## Sc2IrCuAl4 [Pm, No. 6]
SevenNet-l3i5 (machine-learned potential) results
atomic volume: 16.8 A^3/atom